DFT results

HSE06 predicts that K4ReO5 (I4, no. 79) has a max abs(m) in Re atomic spheres of 0.37 Bohr magnetons.

r2SCAN gives MgIr2Sn (P4/mmm) a resistivity–mean free path product along the worst axis of 22.4 ×10⁻¹⁶ Ω m².

r2SCAN predicts that CaPdPtGa5 (Imm2, no. 44) has a shear modulus G of 35.4 GPa, a Young modulus of 93.9 GPa, a Poisson's ratio of 0.33, a theoretical density of 7.92 g/cm³, a bulk modulus B of 88.5 GPa and a universal anisotropy factor AU of 0.26.

r²SCAN+rVV10 gives LiScPo2 (P-3m1, no. 164) an energy separation between the two highest valence bands of 0.00 eV.

r2SCAN gives Ti2Mn4Zn3C3 (C2/c, no. 15) an E_f of -0.29 eV/atom.

r²SCAN+rVV10 gives Y4Te3Se2S2 (C2/m, no. 12) a shear modulus G of 25.3 GPa, a Young modulus of 65.5 GPa, a Poisson's ratio of 0.29, a theoretical density of 5.08 g/cm³, a bulk modulus B of 52.9 GPa and a universal anisotropy factor AU of 0.89.

r²SCAN+U gives Cu3B7O13I (F-43c, no. 219) a main component Vzz of the EFG tensor at Cu of -22.1 ×10²¹ V/m², an EFG asymmetry parameter η at the Cu site of 0.00, an unsigned quadrupole coupling constant (QCC) of Cu of 118 MHz, a highest pure quadrupole resonance frequency of copper of 58.8 MHz, a main component Vzz of the EFG tensor at I of 0.027 ×10²¹ V/m² and an EFG asymmetry parameter η at the I site of 0.00.

r²SCAN+U+rVV10 gives TlCa2MnCl8 (P2/m, no. 10) an electron mass parallel to the b-axis of 1.3 m_e and a me* along [10−1] of 3.5 m_e.

r2SCAN predicts that CoRu4Al5 (P4/mmm, no. 123) has an E_f of -0.67 eV/atom.

r2SCAN predicts that Ca2Ni16Zn (R3m, no. 160) has a logarithmic volume derivative of the magnetic moment of 0.97 and a bulk modulus B of 151 GPa.

r2SCAN gives ZnNb6S8 (P-3, no. 147) an unsigned quadrupole coupling constant (QCC) of Nb of 25.7 MHz and a highest pure quadrupole resonance frequency of niobium of 4.21 MHz.

r²SCAN with spin–orbit coupling predicts that Sr4SeS3 (Pm-3m, no. 221) has a linear spin-splitting coefficient of the conduction band of 0.00 eV Å.

r2SCAN predicts that Ho2Fe2Si2C (C2/m, no. 12) has a largest sphere-integrated spin magnetic moment (4f moments omitted) of 1.40 Bohr magnetons.

r2SCAN gives Pd2AgAu3 (Fddd, no. 70) an average net Bader charge per Pd atom of 0.04 e, an average net Bader charge per Ag atom of 0.28 e and an average net Bader charge per Au atom of -0.12 e.

r2SCAN predicts that ZrFeGa (Imma, no. 74) has a closest Fe–Fe contact distance of 2.54 Å, a shortest Fe–Ga bond length of 2.56 Å and a shortest Zr–Fe bond length of 2.94 Å.

r²SCAN+rVV10 gives K3Bi2NpS6 (C2/m) an effective electron mass in the a direction of 0.56 m_e, an electron mass parallel to the b-axis of 0.58 m_e and an effective mass of electrons along the ab-plane normal of 32 m_e.

r2SCAN predicts that Bi(SeO3)Cl (P2_12_12_1, no. 19) has a Bi 6s PDOS per atom integrated over occupied states of 1.9, a Bi 6s-band center vs. VBM (occupied states) of -8.07 eV, a Bi 6p PDOS per atom integrated over occupied states of 1.3, a Bi 6p-band center vs. VBM (occupied states) of -3.43 eV, a Se 4p PDOS per atom integrated over occupied states of 2.1 and a Se 4p-band center vs. VBM (occupied states) of -4.56 eV.

r²SCAN+U predicts that TiVO4 (P2_1/c, no. 14) has a calculated lowest direct bandgap of 0.92 eV.

r2SCAN predicts that Y3Ir3Ga (Cmcm, no. 63) has a main component Vzz of the EFG tensor at Ga of 14.1 ×10²¹ V/m², an EFG asymmetry parameter η at the Ga site of 0.37, an unsigned quadrupole coupling constant (QCC) of Ga of 58.3 MHz and a highest pure quadrupole resonance frequency of gallium of 29.8 MHz.

r2SCAN gives Ti4NiPd (P4/mmm, no. 123) an interband part of Im ε(ω) at a photon energy of 0.5 eV of 59, an interband part of Im ε(ω) at a photon energy of 0.75 eV of 44, an interband part of Im ε(ω) at a photon energy of 1 eV of 39, an interband part of Im ε(ω) at a photon energy of 1.25 eV of 40, an interband part of Im ε(ω) at a photon energy of 1.5 eV of 36 and an interband part of Im ε(ω) at a photon energy of 2 eV of 24.

r2SCAN gives Mg2Ag5In (Pbam, no. 55) a calculated bandgap energy of 0.00 eV.

r2SCAN predicts that TiVSi (I4/mmm, no. 139) has an E_f of -0.71 eV/atom.

r2SCAN predicts that EuRhIr (Imma, no. 74) has a magnetic moment at the Eu site of 6.69 Bohr magnetons, a magnetic moment at the Rh site of -0.31 Bohr magnetons and a magnetic moment at the Ir site of -0.43 Bohr magnetons.

r2SCAN gives Mg16ZnAl12 (I-43m, no. 217) a main component Vzz of the EFG tensor at Zn of 0.00 ×10²¹ V/m², a main component Vzz of the EFG tensor at Al of 0.15 ×10²¹ V/m², an EFG asymmetry parameter η at the Al site of 0.74, an unsigned quadrupole coupling constant (QCC) of Al of 0.541 MHz and a highest pure quadrupole resonance frequency of aluminum of 0.149 MHz.